1. Ge(001)-(2×1):H, reaction Si3H8(g) + H* → Si2H5* + SiH4(g) (exchange with a surface group; the molecule's Si atom gives one of its own H atoms to the leaving group, and takes the surface's) at a surface Sn atom next to Ge, 2.56 nm² cell: r²SCAN+rVV10 TS distance between the Si and Sn atoms that become bonded 3.37 Å, TS bond distance Si-H, shorter of the two bonds formed in the reaction 1.62 Å, TS bond distance Si-H, longer of the two bonds formed in the reaction 2.39 Å, TS bond length of the Si–Si bond that is cleaved 2.79 Å, d(Si–H) at the TS (bond cleaved) 1.66 Å, d(Sn–H) at the TS (bond cleaved) 1.75 Å